First-principles data

aqueous-phase [CrO3F]−, tetrahedral shape, 2S + 1 = 1 by B3LYP-D4/C-PCM with no outer waters → bond length from Cr to F 1.778 Å, bond length from Cr to oxo 1.597 Å